Computed values

When a surface Ir atom (bonded to 9 Ir, and to O of the adsorbate; level with the adsorbate-free surface's top heavy atom) beside intact adsorbed WOCl4 on uncovered (111) face of iridium (surface coverage 0.98 nm⁻²) is calculated with r2SCAN ΔSCF on r2SCAN+rVV10 geometries (remark: its lab check passed, but had no case like this; partly dissociated, with a bond stretched by over 18%; at best metastable, as a reacted form is lower), the core-level Ir 4f7/2 binding energy (from the Fermi level, calibrated to one measured line) is 60.73 eV, the core-level Ir 4f7/2 binding-energy shift (relative to the substrate's own line) is -0.08 eV, the initial-state part of the Ir 4f7/2 shift (relative to the substrate's own line) is -0.12 eV and the final-state (screening) part of the Ir 4f7/2 shift (relative to the substrate's own line) is 0.04 eV.